Compound & System & Theory & Remark & Result \\
\hline
Cl replacing Ni at the Σ11 (113)[1$\bar{1}$0] STGB in fluorite-structure NiSi$_{2}$ & most favorable segregation site, 1 solute per 0.72 nm² & DFT (r2SCAN) & - & distance between the chlorine solute and its closest silicon neighbor 2.13 angstrom; distance between the chlorine solute and its closest nickel neighbor 2.89 angstrom; Q$_{Bader}$(Cl solute) -0.92 e; V$_{Vor}$(Cl solute) 17.9 Å3 \\
Cl substituting for Co at the coincidence interface of Si-terminated CoSi2(111) with Si-terminated 3C-SiC(111) & most energetically favourable site, 1 impurity atom per 1.10 nm², cell matching 9:13, misorientation 13.9°, strain on SiC 1.5%/1.5% & DFT (r2SCAN) & an idealized interface, with no sites tried inside the SiC; a lower, rearranged form isn't counted & distance between the chlorine solute and its closest silicon neighbor 2.32 angstrom; Q$_{Bader}$(Cl solute) -0.85 e; V$_{Vor}$(Cl solute) 16.5 Å3 \\
Cu(111)/Si-terminated 3C-SiC(111) coincidence interface containing Cl & most energetically favourable site, 1 impurity atom per 0.72 nm², cell matching 13:9, misorientation 13.9°, strain on SiC -1.4%/-1.4% & DFT (r2SCAN) & an idealized interface, with no sites tried inside the SiC & distance between the chlorine solute and its closest silicon neighbor 2.16 angstrom; distance between the chlorine solute and its closest copper neighbor 2.63 angstrom; Q$_{Bader}$(Cl solute) -0.78 e; Hirshfeld magnetic moment of the Cl solute 0.00 Bohr magnetons; V$_{Vor}$(Cl solute) 14.3 Å3 \\
Cl replacing Si at the Σ11 (113)[1$\bar{1}$0] STGB in fluorite-structure CoSi$_{2}$ & most favorable segregation site, 1 solute per 0.94 nm² & DFT (r2SCAN) & may not be fully relaxed & distance between the chlorine solute and its closest silicon neighbor 2.21 angstrom; distance between the chlorine solute and its closest cobalt neighbor 2.22 angstrom; V$_{Vor}$(Cl solute) 17.6 Å3 \\
Cl substituting for Al at the coincidence interface of Al3Sc(111) with Si-terminated 3C-SiC(111) & most energetically favourable site, 1 impurity atom per 1.16 nm², cell matching 4:13, misorientation 13.9°, strain on SiC 4.1%/4.1% & DFT (r2SCAN) & an idealized interface, with no sites tried inside the SiC & distance between the chlorine solute and its closest silicon neighbor 2.20 angstrom; distance between the chlorine solute and its closest aluminum neighbor 2.70 angstrom; distance between the chlorine solute and its closest scandium neighbor 2.84 angstrom; Q$_{Bader}$(Cl solute) -0.97 e; Hirshfeld magnetic moment of the Cl solute 0.00 Bohr magnetons; V$_{Vor}$(Cl solute) 19.7 Å3 \\
Cl substituting for Mo at the metastable form of the coincidence interface of tetragonal MoSi2(110) with O-terminated α-quartz SiO2(0001) & most energetically favourable site, 1 impurity atom per 1.59 nm², cell matching 9:7, misorientation 19°, strain on SiO$_{2}$ 4.4%/4% & DFT (r2SCAN) & an idealized interface, with no sites tried inside the SiO2; the partner has distorted; the clean interface may be only metastable; a lower, rearranged form isn't counted; the host has moments that may be an artifact & distance between the chlorine solute and its closest silicon neighbor 2.22 angstrom; distance between the chlorine solute and its closest molybdenum neighbor 2.64 angstrom; distance between the chlorine solute and its closest oxygen neighbor 3.03 angstrom; Q$_{Bader}$(Cl solute) -0.74 e; V$_{Vor}$(Cl solute) 21.6 Å3 \\
Cl substituting for Si at the coincidence interface of Si-terminated CoSi2(111) with N-terminated wurtzite AlN(000-1) & most energetically favourable site, 1 impurity atom per 1.10 nm², cell matching 9:13, misorientation 13.9°, strain on AlN 0.7%/0.7% & DFT (r2SCAN) & an idealized interface, with no sites tried inside the AlN; may not be fully relaxed & distance between the chlorine solute and its closest silicon neighbor 2.22 angstrom; distance between the chlorine solute and its closest cobalt neighbor 2.22 angstrom; distance between the chlorine solute and its closest aluminum neighbor 2.94 angstrom; distance between the chlorine solute and its closest nitrogen neighbor 2.99 angstrom; Q$_{Bader}$(Cl solute) -0.76 e; V$_{Vor}$(Cl solute) 16.2 Å3 \\